First-principles data

formula	symmetry	case	method	remark	result
polar orthorhombic (Pca21) HfO2 with Al on 12.5% of the cation sites, Si on 6.25% of the cation sites and compensating vacancies on 3.12% of the O sites	-	stress-free, one quasi-random Hf26Al4Si2O62 cell	DFT (LDA)	not checked against measurements	lattice constant a 5.174 Å; lattice constant b 4.940 Å; lattice constant c 4.964 Å
hexagonal SiC (silicon carbide)	P63mc, No. 186	substitutional Pb on the Si site at the (3,1) single Shockley stacking fault on the (0001) plane, 4H polytype, Zhdanov stacking sequence running towards the silicon face, in the 0 charge state	HSE06 on r2SCAN geometries (VASP)	not checked against measurements	segregation energy (on the site nearest the fault plane, negative if bound, from the bulk's hexagonal site) 0.050 eV; segregation energy (on the lowest site near the fault, negative if bound, from the bulk's hexagonal site) 0.001 eV
amorphous SiO2 surface with an OH density of 4.1 nm⁻²	-	reaction O-H* + Ru(EtCp)(dmpd) → O-Ru(EtCp)* + Hdmpd (Ru(EtCp)(dmpd) = (2,4-dimethylpentadienyl)(ethylcyclopentadienyl)ruthenium) at a full inhibitor layer of butylphosphonic acid (bound by BuPO3H2 + OH* → PC4H10O3* + H2O; 3.4 per nm²), less one molecule per cell,, supercell area of 1.45 nm²	HSE06-D3(BJ)//r2SCAN+rVV10	not checked against measurements; one patch of a glass that a learned potential made; the slab has a lower form	reaction energy (from the separated reactants to the adsorbed products) 0.80 eV; reaction energy (from the separated reactants to the separated products) 0.79 eV
hydrogen-terminated Si0.5Ge0.5(100) (2×1 reconstruction, one hydrogen atom at each end of every dimer)	-	band of the bend of GeH bonded to Ge and two Si (2 modes per cell) at the reacting site after the step Si-H* + HfCl4 → Si-HfCl3* + HCl, simulation cell of 1.2 nm²	r2SCAN+rVV10	one random arrangement of the alloy; the product may have lower forms	harmonic wavenumber (intensity-weighted mean) 564 cm-1; harmonic wavenumber with D in place of H 402 cm-1
TiN(111) capped with a complete NH layer in place of the next N layer	-	tetrakis(dimethylamido)hafnium adsorbed, supercell area of 0.93 nm²	r2SCAN+rVV10	-	change in the cell's dipole moment on adsorption (positive if its positive end points outward) -0.02 e Å; change in work function on adsorption 0.04 eV; zero-point correction to the adsorption energy 0.04 eV; harmonic entropy of adsorption (250 °C, 1 bar) -226 J/(mol K)
TiO2 (amorphous)	-	one H2 molecule, most stable site in a single supercell, center 2.49 Å from the nearest unperturbed host atom, shortest guest–host distance d(H–O) = 2.33 Å	rev-vdW-DF2 on r2SCAN+rVV10 geometries	not checked against measurements; a learned potential made the glass	solution energy (from the free gas, negative if bound) 0.09 eV
the aqueous cleavage of the Si-H bond of SiH(SiH3)2-H (a cluster model of silicon) by HCl	-	3 further explicit waters, etchant at 1 mol/L, its parts already together, direct path with no adduct	ωB97M-V/C-PCM//B3LYP-D4	this method missed its lab check; the change with temperature is unreliable	log10 of the Eyring rate per bond in s⁻¹ (80 °C, 1 mol/L of preassociated etchant) -4.3
orthorhombic TiSi2 (titanium disilicide)	Fddd, No. 70	structure type C54, axis convention c > a > b, tensile axis [100], other σ_ij = 0	DFT (r2SCAN)	-	Young's modulus (at small strain) 326 GPa
N2 as a molecular interstitial in an amorphous oxide with cation composition Ga:Zn = 1:1	-	cavity-adjacent position occupied in the 0 charge state by molecular N2, both N atoms uncoordinated by metal, ε_F at the CBM, chemical potential taken from N2 gas	HSE06 (relaxed in HSE06)	a learned potential made the glass; not checked against measurements; without dispersion; one site in one model	formation energy (charge 0) 1.44 eV
amorphous In-Ga oxide (In:Ga = 1:5)	-	O atom (bonded to 1 In and 2 Ga at 1.82 to 2.20 Å), defect-free, quenched sample 2	r2SCAN with semicore states	such values missed their lab check; a learned potential made the glass	quadrupole coupling C_Q of ¹⁷O 6.34 MHz
elementary step CHNH2* → CHNH* + H* on Si-terminated MoSi2(10-11) (hexagonal phase)	-	-	harmonic transition-state theory on RPBE//rev-vdW-DF2	-	log10 of the forward rate constant in s⁻¹ (200 °C) 3.5; log10 of the forward rate constant in s⁻¹ (300 °C) 5.2; log10 of the forward rate constant in s⁻¹ (400 °C) 6.4; log10 of the backward rate constant in s⁻¹ (300 °C, per site at unit coverages) 0.4
amorphous In-Ga-Zn-O (In:Ga:Zn = 4:1:1)	-	O atom (bonded to 3 In; 2.94 Å from the defect) at an O vacancy (charge 0; the missing O was bonded to 4 In; nearest metals In at 1.6 Å, In at 2.0 Å, In at 2.2 Å, In at 2.6 Å and Ga at 3.7 Å)	DFT (r2SCAN)	not checked against measurements; a learned potential made the glass; it may ionize in a larger cell; with the core hole its sign may differ	initial-state O 1s binding-energy shift (relative to its element's mean in the defect-free film) -0.38 eV; initial-state O 1s binding-energy shift (relative to the same atom without the defect) 0.24 eV